With HSE06 on r²SCAN+rVV10 geometries, we obtain for vacancy-compensated La-doped ZrO2 in the antipolar Pbca structure, 6.25% La on cation sites, 1.56% V_O on O sites (on a (001) polar-phase template at 0% epitaxial strain, in its own energetically favored orientation, one Zr30La2O63 quasirandom configuration) (remark: not checked against measurements) an energy relative to the polar orthorhombic Pca2_1 film of 1.5 meV per formula unit.
With r²SCAN+rVV10, we obtain for Be and Si co-doped wurtzite AlN (16.7% and 16.7% of cation sites, respectively) (0 GPa, one Al32Be8Si8N48 quasirandom supercell, spatially uniform +P to −P switching through P6_3/mmc) an average anion displacement during polarization switching, measured against the cations of 1.165 Å and a Z* of an anion averaged over its travel of -2.97 e.
With HISS, we obtain for interstitial O in amorphous InGaZnO4 of low density (5.53 g/cm³) (at a site where it rests at charge 0 as a peroxide ion, with O bonded to Ga at 1.94 Å, In at 2.19 Å, and O bonded to Ga at 2.02 Å, In at 2.14 Å) (remark: a learned potential made the glass; not checked against measurements, and a related check on crystals missed; a single hole may be bound too weakly; one site in one model) a U_eff of -1.30 eV.
With r2SCAN, we obtain for the Mo_{Si} defect in diamond cubic Si (Fd-3m, cubic) (net charge: -1, unpaired electrons: 1) a Mo displacement from the ideal lattice site of 0.00 Å.
With r²SCAN ΔSCF, we obtain for an In atom (neighbours O at 2.07, 2.16, 2.21 and 2.52 Å; H at 1.76 Å; nearest metal Ga at 3.08 Å; 1.76 Å from the defect) at an O vacancy holding one H (charge +1; as H on metal; the missing O was bonded to 2 In and 1 Zn; nearest metals In at 2.1 Å, Zn at 2.5 Å, Zn at 2.6 Å, In at 2.7 Å and Zn at 3.2 Å) in amorphous indium gallium zinc oxide with an atomic ratio of In:Ga:Zn = 2:1:2 (remark: not checked against measurements; a learned potential made the glass; without the cell's charged background, about 0.2 eV higher per unit of positive charge) a core-electron binding energy shift ΔCEBE of In 3d from the In mean in the defect-free film of 0.32 eV.
With PBEsol, we obtain for N diffusion along the Σ17 (410)[001] symmetric tilt grain boundary in fcc Cu (remark: the same calculation in r2SCAN missed its lab check) a sum of migration energy along [001] and any defect formation energy of 0.59 eV, a sum of migration energy along [1-40] and any defect formation energy of 1.47 eV, a minimum activation energy over directions, referenced to bulk diffusion of -0.49 eV and a Qgb,min − Q_bulk + E_seg of -1.51 eV.
Calculations on inward diffusion of H at the Ni/Si-terminated NiSi(010) surface (axes b < a < c, the most weakly bound atom of an adsorbed layer of 10.4 H atoms/nm² (6 per cell), with the others left on the surface, from its most stable site on the surface to that up to 2.15 Å deep, no tunneling) with rev-vdW-DF2 + harmonic transition-state theory (remark: not checked against measurements) yield a rate constant at 200 °C expressed as log₁₀(k/s⁻¹) of 0.8, a rate constant at 300 °C expressed as log₁₀(k/s⁻¹) of 2.9 and a rate constant at 400 °C expressed as log₁₀(k/s⁻¹) of 4.4.
With r²SCAN+rVV10, we obtain for an isolated slab with 6 metal-atom layers built from bulk P21/c Hf0.5Zr0.5O2 in the (001) orientation (Hf and Zr alternating by plane, 2×1 in-plane cell, bare surfaces, substitutional Ga on Hf (2) and O vacancies (1) per 53 Å² cell, dopants in the subsurface cation layer at the face with the lower undoped vacuum level) (remark: not checked against measurements; includes a lasting rearrangement of the host) an E_sol(Ga) per Ga, β-Ga2O3 absorbed, monoclinic HfO2 expelled of 0.642 eV per Ga and a dopant-induced change in the vacuum energy difference across the slab (surface with higher E_vac before doping minus the opposite surface) of -0.56 eV.
With r²SCAN+rVV10//rev-vdW-DF2, we obtain for atomic I coadsorbed with 4.9 preadsorbed C2H5 per nm² on Ru(0001) (1.02 nm² of surface per periodic cell) (remark: the same calculation in rev-vdW-DF2 missed its lab check on clean surfaces; the layer has a lower arrangement that the search missed; the search may have missed a lower arrangement of the layer) an adsorption energy E_ads (negative = bound) of -3.61 eV and a change in E_ads with respect to the pristine surface (positive = less strongly bound) of 0.30 eV.
Calculations on In on Zn's site next to Li on Zn's site in zinc-blende ZnSe (F-43m) (charge 0, Cs symmetry) with r2SCAN yield a mean bond length d_Li–Se from the defect Li to its 4 nearest Se atoms (64-atom host supercell, 1×1×1 k-mesh) of 2.465 Å and a total spin magnetic moment of 0 Bohr magnetons.
Calculations on an isolated [110] nanowire with a diameter of 0.78 nm, made of TaN (Fm-3m, cubic) (Ta7N7 per period, 14 atoms in total) with r2SCAN (remark: magnetic here, unlike the bulk, perhaps spuriously) yield a Fermi-level DOS per atom of 0.187 states/(eV atom).
With spin-polarized r²SCAN+rVV10 on geometries relaxed without spin, we obtain for a short-circuited V(111)/wurtzite AlN(0001)/V(111) capacitor (8 cation layers thick, bcc V strained to match the film, abrupt interfaces, single domain) (remark: the same calculation in r2SCAN+rVV10 missed its lab check; an electrode reconstructed; includes any change in the interface's bonding) an electron barrier with polarization pointing away from the electrode minus that with it pointing toward the electrode of 0.28 eV.
With HSE06 on r²SCAN+rVV10 geometries, we obtain for monoclinic (P21/c) HfO2 with Ce on 12.5% of the cation sites (clamped to the polar phase's (001) plane at -2% biaxial strain, in its own lowest orientation, one quasi-random Hf28Ce4O64 cell) (remark: not checked against measurements; the monoclinic phase is strongly distorted) a calculated bandgap (counting any defect levels) of 4.2 eV.
Calculations on an Al_{Si}-Cl_{C} pair in 4H-SiC (4H, charge state +1, spin 1/2, hh configuration on C and Si sites, near-Cs symmetry) with HSE06 yield a net unpaired spin on all aluminum atoms combined of 0.00 electrons, a net unpaired spin on all carbon atoms combined of 0.27 electrons, a net unpaired spin on all chlorine atoms combined of 0.02 electrons and a net unpaired spin on all silicon atoms combined of 0.71 electrons.
With binary-encounter-Bethe (BEB) theory on G0W0 levels//ωB97X-D3(BJ), we obtain for gaseous AsH2(iPr) (name: isopropylarsine) (remark: not checked against measurements) a total ionisation cross section σ_ion for 70 eV electrons of 13.9 Å², a total ionisation cross section σ_ion for 100 eV electrons of 13.2 Å², a total ionisation cross section σ_ion for 200 eV electrons of 10.1 Å², a total ionisation cross section σ_ion for 500 eV electrons of 5.75 Å² and a total ionisation cross section σ_ion for 1000 eV electrons of 3.44 Å².
With r²SCAN on HSE06 geometries, we obtain for a Ta_{Hf}-Y_{Hf} pair in monoclinic HfO2 (P21/c, monoclinic) (charge -1, spin 1/2, about C1 symmetry, nucleus: O with 3 Hf at 2.11 to 2.28 Å and 1 Ta at 2.21 Å, 2.21 Å from the atom with the most spin) (remark: in a test radical the isotropic part was over 25% off the all-electron value) a ¹⁷O isotropic hyperfine coupling constant of -3.37 MHz and a ¹⁷O anisotropic HFCC A_aniso (A∥ = A_iso + 2A_aniso) of -3.79 MHz.
Calculations on O interstitial adjacent to the As-terminated In0.5Ga0.5As(001)/Al2O3 interface (3.1 Å into the In0.5Ga0.5As from interface 1, the upper As-terminated (001) face of In0.5Ga0.5As against Al2O3, bonded to 1 As + 1 Ga at charge 0, bonded to 1 Al + 1 Ga at charge -2) with HSE06 (remark: one site in one model; shallow levels aren't counted) yield a lowest-energy charge state over the entire In0.5Ga0.5As bandgap of 0.00 e.
With r2SCAN, we obtain for Be on B's site next to S on N's site in BN (F-43m) (charge 0, atom: Be with 3 N at 1.61 Å and 1 S at 1.85 Å, part of the defect) a ground-state q_Bader(Be) of 1.64 e.
With PBE0-D3(BJ) on r²SCAN+rVV10 geometries, we obtain for the reaction Si-O + NH3 → Si-NH2 + H-O of one molecule with one Si-O bond in amorphous Zn2SiO4 (at one 1.63 Å bond picked for a low transition state, with the attacked Si bonded to 4 O, and the leaving O to 1 Si and 2 Zn at angles of 112° and 141° to the bond) (remark: barely checked against measurements; a learned potential made the glass; other bonds change too; probably about 0.2 eV too low, to judge by coupled cluster on molecules; the search is unsure in glasses with a metal; the attacked bond doesn't fully break; includes a lasting rearrangement of the glass) an energy of the transition state with respect to the separated reactants (free molecule and glass) of 0.50 eV.
With rev-vdW-DF2//r²SCAN+rVV10, we obtain for the etch step (*N)2SiF2 + HF(g) → (*N)SiF3 + *NH (HF breaking the Si-N back bond; once the site has reacted with 1 HF; the site also has a dative bond to *NH2) on (0001) surface of β-Si3N4 terminated by OH (6.0 nm⁻²) and NH (6.0 nm⁻²) (computational cell spanning 1.50 nm² in the surface plane) (remark: r2SCAN+rVV10 missed its lab check on barriers; the saddle covers only part of the step; the surface is metastable, as it has a lower form) a forward barrier from the adsorbed state of 0.74 eV, a barrier height relative to the separated reactants of 0.06 eV and a reverse barrier height of 0.90 eV.
Calculations on the reaction Mo(CH2CHCH2)Cp(CO)2* → Mo(CH2CHCH2)(CO)2* + (Cp)* on Mo(321) precovered with 10.8 H per nm² (1.67 nm² of surface per periodic cell) with rev-vdW-DF2 (remark: this method missed its lab check on clean surfaces' barriers; an adsorbate's ring lies on the surface, and has nearly left its metal; the barrier may be too high, as the path starts above the reactants' lowest state) yield a transition-state energy relative to the adsorbed reactant of 0.44 eV.
With r²SCAN on HSE06 geometries, we obtain for a B_{Ga}-F_{i} pair in wurtzite GaN (P63mc, hexagonal) (charge 0, spin 1/2, about Cs symmetry, nucleus: Ga with 4 N at 1.94 to 1.96 Å, 2.97 Å from the atom with the most spin, mean of 2 alike) (remark: the isotropic part lacks core polarization; in a test radical the isotropic part was over 25% off the all-electron value) a ⁶⁹Ga isotropic hyperfine coupling of -2.81 MHz and an anisotropic part (A∥ − a_iso)/2 of the ⁶⁹Ga hyperfine interaction of 0.52 MHz.
Calculations on an In atom (bonded to 6 O; to 5 O without the defect; 2.69 Å from the defect) at interstitial H (charge +1; as a hydroxyl; nearest metals Ga at 2.4 Å, Zn at 2.7 Å, In at 2.7 Å, Ga at 2.8 Å and In at 3.2 Å) in amorphous indium gallium zinc oxide with an atomic ratio of In:Ga:Zn = 3:2:1 with HSE06 on r²SCAN geometries (remark: such values missed their lab check, which had only other elements; a learned potential made the glass) yield a ¹¹⁵In quadrupolar coupling constant C_Q of 300 MHz.
Calculations on the ligand transfer F* + SiF3Cl → Cl* + SiF4, which hands Cl to a top Zn atom (originally bonded to 4 F and 1 O) on fluorinated wurtzite ZnO(10-10) with 11.9 F/nm² (simulation cell with a 1.34 nm² cross-section parallel to the surface) with r²SCAN+rVV10 (remark: not checked against measurements; the surface is metastable, as it has a lower form) yield an adsorption energy before reaction (negative if bound) of -0.58 eV and a ΔE (separated reactants → separated products, most stable surface structure found) of -1.14 eV.